amorphous InGaZnO4, O atom (bonded to 1 Ga and 2 Zn; 1.81 Å from the defect) at interstitial H (charge +1; as a hydroxyl; nearest metals Zn at 2.3 Å, Zn at 2.6 Å, Zn at 2.6 Å, Zn at 2.7 Å and Ga at 2.8 Å)
functional: HSE06 on r2SCAN geometries
remark: such values missed their lab check; a learned potential made the glass; the sign means little, as η is near 1
NQCC C_Q for ¹⁷O: -5.18 MHz